First-principles data

With r2SCAN molecular dynamics, we obtain for the recoil ejection of S from the surface of (110) surface of copper, initially bare, with 11.2 sulfur atoms added per square nanometer (single recoil event of 6.542 eV, outermost S knocked outward at 0° to the surface normal, 4 S-Cu bonds to the substrate, 0.72 nm² supercell at 0 K) a force pulling the S back (at 8.63 fs) of 2.55 eV/Å, a force pulling the S back (at 18.4 fs) of 3.24 eV/Å, a force pulling the S back (at 28.12 fs) of 2.47 eV/Å, a force pulling the S back (at 42.51 fs) of 1.63 eV/Å, a force pulling the S back (at 60.71 fs) of 0.91 eV/Å and a force pulling the S back (at 79.16 fs) of 0.47 eV/Å.